DFT results

1. NiSe (space group R3m): DFT (PBEsol) mean density of states in a window of roughly ±0.2 eV centred on EF 0.522 states/eV per atom
2. HfTiNbN3 (space group Imm2), +3% shear deformation between [010] and [100]: DFT (PBE) mean density of states in a window of roughly ±0.2 eV centred on EF 0.361 states/eV per atom
3. Zr3NbC4 (space group Pm-3m): DFT (PBEsol) mean density of states in a window of roughly ±0.2 eV centred on EF 0.231 states/eV per atom, modulus of rigidity (Hill average) 185.8 GPa, VRH-averaged elastic modulus E 448.9 GPa, single-crystal elastic constant C11 543.3 GPa, single-crystal elastic constant C12 112.8 GPa, single-crystal elastic constant C44 168.4 GPa
4. GePb3C3Sn (space group Pmm2), uniaxial strain ε = -1.5% along [100]: LAK mean density of states in a window of roughly ±0.2 eV centred on EF 0.161 states/eV per atom
5. Pd2Co3 (space group I4/mmm): r2SCAN meta-GGA mean density of states in a window of roughly ±0.2 eV centred on EF 0.795 states/eV per atom, electron spin polarization in an energy window around EF -62.23 %, largest single-site spin moment (m_max) 2.090 μ_B
6. WTe2, sheet, -1% biaxial strain in its plane: DFT (PBEsol) mean density of states in a window of roughly ±0.2 eV centred on EF 0.178 states/eV per atom, E_strain 3.338 meV/atom, average in-plane stress (tensile positive) -1.467 N/m
7. face-centered cubic Zr: r2SCAN meta-GGA mean density of states in a window of roughly ±0.2 eV centred on EF 1.409 states/eV per atom, mean Fermi velocity ⟨vF⟩ 4.993 10⁵ m/s, total energy with respect to the body-centered cubic phase -61.85 meV/atom
8. TiAl (space group P-6m2), biaxially strained by -3% in the (0001) plane, cell otherwise fixed: DFT (PBEsol) mean density of states in a window of roughly ±0.2 eV centred on EF 1.073 states/eV per atom, mean Fermi velocity ⟨vF⟩ 3.249 10⁵ m/s, mean in-plane stress (negative in compression) -8.739 GPa
9. Cu2CdSnO4 (space group P-3m1), -2% uniaxial strain along [1-100]: DFT (PBEsol) (remark: doubtful) mean density of states in a window of roughly ±0.2 eV centred on EF 0.421 states/eV per atom, E_strain 1.737 meV/atom
10. ordered Sn0.5Ge1.5Pb (space group I-4m2): DFT (PBEsol) mean density of states in a window of roughly ±0.2 eV centred on EF 0.135 states/eV per atom
11. Si2CSn (space group Pmm2), at 5 GPa: revTPSS mean density of states in a window of roughly ±0.2 eV centred on EF 0.235 states/eV per atom, mean Fermi velocity ⟨vF⟩ 8.660 10⁵ m/s
12. ordered Ge0.5Si2Sn0.5C2 (space group P3m1): DFT-LDA (remark: doubtful) mean density of states in a window of roughly ±0.2 eV centred on EF 0.196 states/eV per atom
13. TaCrRu2N4 (space group P3m1): DFT (PBEsol) mean density of states in a window of roughly ±0.2 eV centred on EF 0.770 states/eV per atom, electron spin polarization in an energy window around EF 25.80 %, largest single-site spin moment (m_max) 1.658 μ_B
14. NbReGe2Si2 (space group Cm): DFT (PBE) mean density of states in a window of roughly ±0.2 eV centred on EF 0.236 states/eV per atom
15. InPb2N (space group P63/mmc): LDA+SOC mean density of states in a window of roughly ±0.2 eV centred on EF 0.466 states/eV per atom
16. SrSnS3 (space group Amm2), under 3 GPa: TPSS mean density of states in a window of roughly ±0.2 eV centred on EF 0.206 states/eV per atom